Computed values

Q: What does LDA give for TaNb3Ir5 (#44) (remark: doubtful: it includes the strain energy of another functional's geometry)?
A: The E_f is -0.51 eV atom⁻¹.

Task: estimate the SevenNet-l3i5 (machine-learned potential) result for Rh3Sn4 (#166).
Answer: E_f -0.41 eV atom⁻¹

Q: What does mBEEF give for Ba3Sb2P (P-62m) (remark: doubtful: it includes the strain energy of another functional's geometry)?
A: The E_f is -1.18 eV atom⁻¹.

Task: estimate the MACE-MPA-0 (machine-learned potential) result for Au5Al (#189).
Answer: E_f -0.14 eV atom⁻¹

Q: What does r²SCAN+SOC give for Ba3Al2Sn2 (#71) (remark: doubtful: it includes the strain energy of another functional's geometry)?
A: The E_f is -0.64 eV atom⁻¹.

Task: estimate the LDA result for InGaO3 II.
Answer: E_f -2.10 eV atom⁻¹

Q: What does BEEF-vdW give for Ta3Ag (#223) (remark: doubtful: it includes the strain energy of another functional's geometry)?
A: The E_f is 0.32 eV atom⁻¹.

Q: What does WC give for RbGaF3 (P-1) (remark: doubtful: it includes the strain energy of another functional's geometry)?
A: The E_f is -2.55 eV atom⁻¹.

Q: What does GAM give for Zr3Ni4Ge2Si2 (#71)?
A: The E_f is -0.89 eV atom⁻¹.

Task: estimate the r2SCAN result for BaMgAg (P4/nmm).
Answer: E_f -0.19 eV atom⁻¹

Task: estimate the PET-OMat-S (machine-learned potential) result for Hf3TaMn2Au18 (I4mm).
Answer: E_f -0.10 eV atom⁻¹

Q: What does revTPSS give for a sheet of Ga6Te2Se3S (Cm) (1 layer) (remark: doubtful: it includes the strain energy of another functional's geometry)?
A: The E_f is -0.48 eV atom⁻¹.

Q: What does HSE06 give for Ti2TaMoC3 (#2)?
A: The E_f is -0.74 eV atom⁻¹.

Task: estimate the PET-OMAD-S (machine-learned potential) result for Cu2HgSiTeS3 (#8).
Answer: E_f -0.33 eV atom⁻¹

Q: What does HSE06 give for ordered Sr0.5Ca1.5Ge (#26)?
A: The E_f is -0.65 eV atom⁻¹.

Q: What does SevenNet-l3i5 (machine-learned potential) give for Ni3PtPd3Al (#15)?
A: The E_f is -0.24 eV atom⁻¹.